Calculated properties

We ran transition-state theory on PBE0-D3(BJ) on r2SCAN+rVV10 geometries on one H2 molecule in organosilicate glass (SiCOH) with one methyl group to three Si (modelled as Si30C10O55H30) (remark: not checked against measurements; the glass is a bond-switching model; uncertain by an order of magnitude or more; a real film may be far more permeable; in some cells the gas only turns or shifts at the saddle, or the top is approximate, as no saddle converged) and found that its log10 of the permeability in mol/(m s Pa) (dilute gas, 25 °C, median over 5 cells) is -16.1, its log10 of the permeability in mol/(m s Pa) (dilute gas, 200 °C, median over 5 cells) is -14.6 and its log10 of the permeability in mol/(m s Pa) (dilute gas, 400 °C, median over 5 cells) is -13.9.
We ran transition-state theory on r2SCAN+rVV10 on one NO molecule in hydrogenated a-SiCN containing 39 atom % H (Si<sub>36</sub>N<sub>22</sub>C<sub>28</sub>H<sub>54</sub> supercell) (at the bottleneck in one periodic cell, closest contact 2.12 Å between N of the gas and H of the glass, opening centred 1.95 Å from the nearest atom of the undisturbed structure) (remark: not checked against measurements; the glass is a bond-switching model; the search can miss sites where the gas takes an electron or reacts; uncertain by an order of magnitude or more; a real film may be far more permeable) and found that its log10 of the permeability in mol/(m s Pa) (that cell's, dilute gas, 25 °C) is -18.7, its log10 of the permeability in mol/(m s Pa) (that cell's, dilute gas, 200 °C) is -17.4 and its log10 of the permeability in mol/(m s Pa) (that cell's, dilute gas, 400 °C) is -16.7.
We ran transition-state theory on r2SCAN+rVV10 on one HCl molecule in low-density amorphous SiO<sub>2</sub> (remark: not checked against measurements; the glass is a bond-switching model; may hold only below about 10^5 Pa; uncertain by an order of magnitude or more; a real film may be far more permeable; in some cells the top is approximate, as no saddle converged) and found that its log10 of the permeability in mol/(m s Pa) (dilute gas, 25 °C, median over 5 cells) is -14.5.
We ran transition-state theory on r2SCAN+rVV10 on one HF molecule in Si<sub>32</sub>P<sub>4</sub>O<sub>74</sub> supercell representing PSG with Si/P = 8 (at the bottleneck in one periodic cell, closest contact 1.96 Å between H of the gas and O of the glass, opening centred 2.12 Å from the nearest atom of the undisturbed structure) (remark: not checked against measurements; the glass is a bond-switching model; a lower path may be missing; uncertain by an order of magnitude or more; a real film may be far more permeable) and found that its log10 of the permeability in mol/(m s Pa) (that cell's, dilute gas, 200 °C) is -13.9, its log10 of the permeability in mol/(m s Pa) (that cell's, dilute gas, 400 °C) is -14.0 and its log10 of the permeability in mol/(m s Pa) (that cell's, dilute gas, 900 °C) is -14.1.
We ran transition-state theory on r2SCAN+rVV10 on one NO molecule in amorphous SiOCN network in which 11% of the atoms are hydrogen (simulation cell Si<sub>40</sub>O<sub>40</sub>N<sub>18</sub>C<sub>10</sub>H<sub>14</sub>) (one cell's bottleneck, ring atoms: 7 Si + 2 N + 5 O, center to nearest atom of undisturbed glass: 1.8 Å, shortest contact: N–O 2.40 Å) (remark: not checked against measurements; the glass is a bond-switching model; the search can miss sites where the gas takes an electron or reacts; may hold only below about 10^5 Pa; uncertain by an order of magnitude or more; a real film may be far more permeable) and found that its log10 of the permeability in mol/(m s Pa) (that cell's, dilute gas, 25 °C) is -43.3.
When one HF molecule in borophosphosilicate glass (Si<sub>28</sub>B<sub>6</sub>P<sub>4</sub>O<sub>75</sub>, B:P:Si = 3:2:14) (at the bottleneck in one periodic cell, closest contact 2.35 Å between H of the gas and O of the glass, opening centred 2.22 Å from the nearest atom of the undisturbed structure) is calculated with transition-state theory on r2SCAN+rVV10 (remark: not checked against measurements; the glass is a bond-switching model; for the intact gas, which may also react with the glass; uncertain by an order of magnitude or more; a real film may be far more permeable), the log10 of the permeability in mol/(m s Pa) (that cell's, dilute gas, 200 °C) is -12.4, the log10 of the permeability in mol/(m s Pa) (that cell's, dilute gas, 400 °C) is -12.7 and the log10 of the permeability in mol/(m s Pa) (that cell's, dilute gas, 900 °C) is -12.9.
When one N2 molecule in hydrogenated amorphous silicon carbide (SiC:H) with 42% H (modelled as Si40C44H60) (at one cell's bottleneck, centred 1.39 Å from the nearest atom of the undisturbed glass, closest contact N to H 2.11 Å) is calculated with transition-state theory on r2SCAN+rVV10 (remark: not checked against measurements; the glass is a bond-switching model; uncertain by an order of magnitude or more; a real film may be far more permeable), the log10 of the permeability in mol/(m s Pa) (that cell's, dilute gas, 25 °C) is -34.3, the log10 of the permeability in mol/(m s Pa) (that cell's, dilute gas, 200 °C) is -27.2 and the log10 of the permeability in mol/(m s Pa) (that cell's, dilute gas, 400 °C) is -23.5.
We ran transition-state theory on r2SCAN+rVV10 on one HCl molecule in Si<sub>4</sub>O<sub>5</sub>N<sub>2</sub> in the amorphous state (single-cell bottleneck in a ring containing 8 silicon, 4 nitrogen and 4 oxygen atoms, center-to-nearest-atom distance 1.86 Å in the pristine glass, closest approach 2.03 Å between H and O) (remark: not checked against measurements; a learned potential made the glass; for the intact gas, which may also react with the glass; uncertain by an order of magnitude or more; a real film may be far more permeable) and found that its log10 of the permeability in mol/(m s Pa) (that cell's, dilute gas, 25 °C) is -65.4, its log10 of the permeability in mol/(m s Pa) (that cell's, dilute gas, 200 °C) is -47.1, its log10 of the permeability in mol/(m s Pa) (that cell's, dilute gas, 400 °C) is -37.8 and its log10 of the permeability in mol/(m s Pa) (that cell's, dilute gas, 900 °C) is -28.3.
We ran transition-state theory on r2SCAN+rVV10 on one He atom in amorphous silicon oxycarbide with 9% C and no H (modelled as Si42C10O64) (remark: not checked against measurements; the glass is a bond-switching model; uncertain by an order of magnitude or more; a real film may be far more permeable; in some cells the top is approximate, as no saddle converged) and found that its log10 of the permeability in mol/(m s Pa) (dilute gas, 25 °C, median over 5 cells) is -15.2, its log10 of the permeability in mol/(m s Pa) (dilute gas, 200 °C, median over 5 cells) is -14.3, its log10 of the permeability in mol/(m s Pa) (dilute gas, 400 °C, median over 5 cells) is -13.9 and its log10 of the permeability in mol/(m s Pa) (dilute gas, 900 °C, median over 5 cells) is -13.4.
We ran transition-state theory on rev-vdW-DF2 on r2SCAN+rVV10 geometries on one N2 molecule in amorphous SiO2 with one OH group to six Si (modelled as Si36O75H6) (remark: not checked against measurements; the glass is a bond-switching model; uncertain by an order of magnitude or more; a real film may be far more permeable; in some cells the top is approximate, as no saddle converged, or the barrier is only a lower bound for its path) and found that its log10 of the permeability in mol/(m s Pa) (dilute gas, 25 °C, median over 5 cells) is -28.9, its log10 of the permeability in mol/(m s Pa) (dilute gas, 200 °C, median over 5 cells) is -23.6 and its log10 of the permeability in mol/(m s Pa) (dilute gas, 400 °C, median over 5 cells) is -20.9.
We ran transition-state theory on r2SCAN+rVV10 on one Xe atom in low-k organosilicate glass (SiCOH) with a 2:3 CH3:Si ratio (Si<sub>27</sub>C<sub>18</sub>O<sub>45</sub>H<sub>54</sub> supercell) (at the bottleneck in one periodic cell, closest contact 2.91 Å between Xe of the gas and H of the glass, opening centred 2.39 Å from the nearest atom of the undisturbed structure) (remark: not checked against measurements; the glass is a bond-switching model; uncertain by an order of magnitude or more; a real film may be far more permeable) and found that its log10 of the permeability in mol/(m s Pa) (that cell's, dilute gas, 25 °C) is -21.2, its log10 of the permeability in mol/(m s Pa) (that cell's, dilute gas, 200 °C) is -18.5 and its log10 of the permeability in mol/(m s Pa) (that cell's, dilute gas, 400 °C) is -17.1.
When one CH4 molecule in a-SiN:H ([H] = 20 at.%, cell composition Si<sub>44</sub>N<sub>62</sub>H<sub>26</sub>) is calculated with transition-state theory on PBE0-D3(BJ) on r2SCAN+rVV10 geometries (remark: not checked against measurements; the glass is a bond-switching model; uncertain by an order of magnitude or more; a real film may be far more permeable), the log10 of the permeability in mol/(m s Pa) (dilute gas, 25 °C, median over 5 cells) is -76.9, the log10 of the permeability in mol/(m s Pa) (dilute gas, 200 °C, median over 5 cells) is -54.4 and the log10 of the permeability in mol/(m s Pa) (dilute gas, 400 °C, median over 5 cells) is -42.9.
We ran transition-state theory on r2SCAN+rVV10 on one NO molecule in hydrogenated a-SiCN containing 21 atom % H (Si<sub>46</sub>N<sub>32</sub>C<sub>26</sub>H<sub>28</sub> supercell) (bottleneck of one simulation box, ring composition Si9C4N5, nearest atom of the unperturbed glass 1.43 Å from the center, minimum guest–host separation r(N···H) = 1.84 Å) (remark: not checked against measurements; the glass is a bond-switching model; the search can miss sites where the gas takes an electron or reacts; for the intact gas, which may also react with the glass; uncertain by an order of magnitude or more; a real film may be far more permeable) and found that its log10 of the permeability in mol/(m s Pa) (that cell's, dilute gas, 25 °C) is -47.7, its log10 of the permeability in mol/(m s Pa) (that cell's, dilute gas, 200 °C) is -35.9 and its log10 of the permeability in mol/(m s Pa) (that cell's, dilute gas, 400 °C) is -29.9.